DFT results

With r²SCAN, we obtain for WMo2Al(010) surface (#40) (half a layer of Al termination above WMo) a work function φ of 4.5 eV.